Task: estimate the r2SCAN+rVV10 with HSE06 band edges result for a lithium-on-scandium antisite defect (Li_Sc) in Cs₂LiScCl₆ (R3̄m, No. 166) (3a (0, 0, 0), allowed μi giving the lowest defect ΔHf) (remark: further charges may be stable).
Answer: formation energy (charge 0, Fermi level at VBM) 3.11 eV, formation energy (charge -1, Fermi level at VBM) 3.65 eV and formation energy (charge -2, Fermi level at VBM) 6.01 eV